{"compound": "wurtzite gallium nitride", "space_group": "P63mc, no. 186", "system": "vacancy–Mn complex (V(N)–Mn(Ga)), charge 0, spin 5/2, about Cs symmetry, nucleus: Ga with 4 N at 1.91 to 1.95 Å, 3.16 Å from the atom with the most spin", "method": "hybrid DFT (HSE06)", "quadrupole coupling eQVzz/h of ⁶⁹Ga [MHz]": -9.37, "field-gradient asymmetry η": 0.61, "net spin on the atom (in its Voronoi cell) [electrons]": 0.009, "net s spin on the atom (in its PAW sphere) [electrons]": 0.003, "net p spin on the atom (in its PAW sphere) [electrons]": 0.002, "net d spin on the atom (in its PAW sphere) [electrons]": 0.003}
{"compound": "β-Ga2O3", "space_group": "C2/m", "system": "Fe on Ga's site next to Ge on Ga's site, charge +1, spin 5/2, on the Ga site with 4 O at a mean 1.84 Å and the Ga site with 6 O at a mean 2.00 Å, about C1 symmetry, nucleus: Ga with 4 O at 1.83 to 1.86 Å, 3.28 Å from the atom with the most spin", "method": "hybrid DFT (HSE06)", "quadrupole coupling eQVzz/h of ⁶⁹Ga [MHz]": 14.0, "field-gradient asymmetry η": 0.50, "net spin on the atom (in its Voronoi cell) [electrons]": 0.006, "net s spin on the atom (in its PAW sphere) [electrons]": 0.001, "net p spin on the atom (in its PAW sphere) [electrons]": 0.003, "net d spin on the atom (in its PAW sphere) [electrons]": 0.003}
{"compound": "α-Al2O3", "space_group": "R-3c", "system": "Ga on Al's site next to La on Al's site, charge -1, spin 1/2, about C1 symmetry, nucleus: Ga with 5 O at 1.98 to 2.26 Å, part of the defect and with the most spin", "method": "DD-PBE0 on HSE06 geometries", "remark": "this charge is never the stable one", "quadrupole coupling eQVzz/h of ⁶⁹Ga [MHz]": -17.9, "net spin on the atom (in its Voronoi cell) [electrons]": 0.456}
{"compound": "monoclinic InGaZnO4 (IGZO)", "space_group": "P2/m, no. 10", "system": "Li–Li complex (Li(Zn)–Li(Zn)), Ga and Zn ordered in rows, charge -1, spin 1/2, about Cs symmetry, nucleus: Ga with 4 O at 1.84 to 1.86 Å, 2.64 Å from the atom with the most spin", "method": "r2SCAN on HSE06 geometries", "quadrupole coupling eQVzz/h of ⁶⁹Ga [MHz]": -11.4, "net spin on the atom (in its Voronoi cell) [electrons]": -0.004}
{"compound": "ordered Hf0.5Zr0.5O2", "space_group": "Pc, no. 7", "system": "Ga–F complex (Ga(Hf)–F(O)), polar orthorhombic phase, Hf and Zr in alternate (001) planes, charge +1, spin 1/2, on the O site with 2 Hf and 1 Zr at a mean 2.11 Å, about C1 symmetry, nucleus: Ga with 5 O at 1.89 to 2.05 Å, part of the defect, 2.02 Å from the atom with the most spin", "method": "hybrid DFT (HSE06)", "remark": "a lower, rearranged state exists", "quadrupole coupling eQVzz/h of ⁶⁹Ga [MHz]": -15.9, "field-gradient asymmetry η": 0.75, "net spin on the atom (in its Voronoi cell) [electrons]": -0.009, "net s spin on the atom (in its PAW sphere) [electrons]": -0.004, "net p spin on the atom (in its PAW sphere) [electrons]": -0.008}
{"compound": "rock-salt magnesium oxide", "system": "vacancy–Ga complex (V(O)–Ga(Mg)), charge 0, spin 1/2, about C4v symmetry, nucleus: Ga with 5 O at 2.23 to 2.34 Å, part of the defect and with the most spin", "method": "PBEsol on HSE06 geometries", "quadrupole coupling eQVzz/h of ⁶⁹Ga [MHz]": -15.0, "net spin on the atom (in its Voronoi cell) [electrons]": 0.232}
{"compound": "wurtzite aluminum nitride", "system": "vacancy–Ga complex (V(N)–Ga(Al)), charge +2, spin 1/2, about Cs symmetry, nucleus: Ga with 3 N at 1.89 to 1.90 Å, part of the defect and with the most spin", "method": "hybrid DFT (HSE06)", "quadrupole coupling eQVzz/h of ⁶⁹Ga [MHz]": 73.6, "field-gradient asymmetry η": 0.07, "net spin on the atom (in its Voronoi cell) [electrons]": 0.222, "net s spin on the atom (in its PAW sphere) [electrons]": 0.010, "net p spin on the atom (in its PAW sphere) [electrons]": 0.059, "net d spin on the atom (in its PAW sphere) [electrons]": 0.009}